First-principles data

r2SCAN predicts that K2B2S7 (C2/c) has a mean on-site force constant Φii of K of 25 N/m, a mean on-site force constant Φii of B of 267 N/m and a mean on-site force constant Φii of S of 184 N/m. r2SCAN predicts that Ca2ZrS4 (calcium zirconium sulfide) (Pbam) has a mean on-site force constant Φii of Ca of 82 N/m, a mean on-site force constant Φii of Zr of 150 N/m and a mean on-site force constant Φii of S of 108 N/m. r²SCAN+rVV10 gives CaLa2Se4 (calcium lanthanum selenide) (P2/m) a mean on-site force constant Φii of Ca of 65 N/m, a mean on-site force constant Φii of La of 122 N/m and a mean on-site force constant Φii of Se of 77 N/m. r²SCAN+rVV10 predicts that PbF4 (I4/mmm) has a mean on-site force constant Φii of Pb of 455 N/m and a mean on-site force constant Φii of F of 119 N/m. r2SCAN gives KLa2TaO6 (C2/m) a mean on-site force constant Φii of K of 52 N/m, a mean on-site force constant Φii of La of 198 N/m, a mean on-site force constant Φii of Ta of 663 N/m and a mean on-site force constant Φii of O of 181 N/m. r2SCAN predicts that ordered Sr0.5Ca0.5N2 (C2) has a mean on-site force constant Φii of Sr of 114 N/m, a mean on-site force constant Φii of Ca of 89 N/m and a mean on-site force constant Φii of N of 333 N/m. r²SCAN+rVV10 gives AgLaBaTe2Se (Cmcm) a mean on-site force constant Φii of Ag of 50 N/m, a mean on-site force constant Φii of Ba of 52 N/m, a mean on-site force constant Φii of La of 102 N/m, a mean on-site force constant Φii of Te of 77 N/m and a mean on-site force constant Φii of Se of 84 N/m. r2SCAN predicts that Sc4ZrN4 (scandium zirconium nitride) (I4/m) has a mean on-site force constant Φii of Sc of 214 N/m, a mean on-site force constant Φii of Zr of 215 N/m and a mean on-site force constant Φii of N of 181 N/m. r²SCAN+rVV10 predicts that ZnC2O4·4H2O (P3_121) has a mean on-site force constant Φii of Zn of 171 N/m, a mean on-site force constant Φii of H of 263 N/m, a mean on-site force constant Φii of C of 885 N/m and a mean on-site force constant Φii of O of 500 N/m. r2SCAN gives strontium yttrium tantalate (P2_1/c) a mean on-site force constant Φii of Sr of 107 N/m, a mean on-site force constant Φii of Y of 263 N/m, a mean on-site force constant Φii of Ta of 473 N/m and a mean on-site force constant Φii of O of 177 N/m. r²SCAN+rVV10 predicts that RbFeSe2 (rubidium iron selenide) (C2/c) has a mean on-site force constant Φii of Rb of 26 N/m, a mean on-site force constant Φii of Fe of 173 N/m and a mean on-site force constant Φii of Se of 107 N/m. r²SCAN+rVV10 gives manganese phosphorus triselenide (C2/m) a mean on-site force constant Φii of Mn of 63 N/m, a mean on-site force constant Φii of P of 296 N/m and a mean on-site force constant Φii of Se of 122 N/m. r²SCAN+U predicts that layered lithium chromium oxide (R-3m) has a mean on-site force constant Φii of Li of 50 N/m, a mean on-site force constant Φii of Cr of 387 N/m and a mean on-site force constant Φii of O of 222 N/m. r²SCAN+rVV10 gives C6ON2S4F (Cmc21) a mean on-site force constant Φii of C of 677 N/m, a mean on-site force constant Φii of O of 390 N/m, a mean on-site force constant Φii of N of 440 N/m, a mean on-site force constant Φii of S of 254 N/m and a mean on-site force constant Φii of F of 244 N/m. r2SCAN gives SrEr2O4 (strontium erbium oxide) (Pnma) a mean on-site force constant Φii of Sr of 122 N/m, a mean on-site force constant Φii of Er of 256 N/m and a mean on-site force constant Φii of O of 153 N/m. r2SCAN gives V2CP MAX phase (P6_3/mmc) a mean on-site force constant Φii of V of 244 N/m, a mean on-site force constant Φii of C of 262 N/m and a mean on-site force constant Φii of P of 218 N/m. r²SCAN+rVV10 predicts that silver aluminum selenide (P4_2/m) has a mean on-site force constant Φii of Ag of 72 N/m, a mean on-site force constant Φii of Al of 168 N/m and a mean on-site force constant Φii of Se of 133 N/m. r²SCAN+U predicts that fergusonite cerium niobate has a mean on-site force constant Φii of Ce of 181 N/m, a mean on-site force constant Φii of Nb of 600 N/m and a mean on-site force constant Φii of O of 199 N/m. r²SCAN+rVV10 predicts that AlC4N2H4Br3 (C2/c) has a mean on-site force constant Φii of Al of 205 N/m, a mean on-site force constant Φii of C of 828 N/m, a mean on-site force constant Φii of N of 651 N/m, a mean on-site force constant Φii of H of 234 N/m and a mean on-site force constant Φii of Br of 79 N/m. r2SCAN predicts that Li2TaO3 (lithium tantalum oxide) (Immm) has a mean on-site force constant Φii of Li of 63 N/m, a mean on-site force constant Φii of Ta of 385 N/m and a mean on-site force constant Φii of O of 197 N/m. r2SCAN gives SnBaTeO6 (P-31c) a mean on-site force constant Φii of Ba of 84 N/m, a mean on-site force constant Φii of Sn of 440 N/m, a mean on-site force constant Φii of Te of 736 N/m and a mean on-site force constant Φii of O of 226 N/m. r2SCAN gives Eu3(BO3)2 (C2/c) a mean on-site force constant Φii of Eu of 129 N/m, a mean on-site force constant Φii of B of 587 N/m and a mean on-site force constant Φii of O of 277 N/m. r²SCAN+rVV10 gives RbSmS2 (rubidium samarium sulfide) (R-3m) a mean on-site force constant Φii of Rb of 39 N/m, a mean on-site force constant Φii of Sm of 131 N/m and a mean on-site force constant Φii of S of 91 N/m. r²SCAN+rVV10 gives NbS4 (niobium sulfide) (C2/c) a mean on-site force constant Φii of Nb of 377 N/m and a mean on-site force constant Φii of S of 178 N/m.